{"compound": "lithium pyrophosphate", "space_group": "P-1, #2", "method": "DFT-HSE06", "calculated least direct gap [eV]": 7.71}
{"compound": "In4GeSe4", "space_group": "Pa-3, #205", "method": "r2SCAN+rVV10", "formation energy [eV per atom]": -0.57}